We ran TASK on interstitial H near the interface of orthorhombic HfO2(100) on amorphous SiO2 (6.4 Å into the amorphous SiO2 from interface 1, bonded to 1 O at charge +1, bonded to 1 Si at charge -1) (remark: one site in one model; its depth differs with its charge; the same calculation in HSE06 missed its lab check) and found that its CTL (+1/-1) relative to the o-HfO2 VBM is 3.51 eV.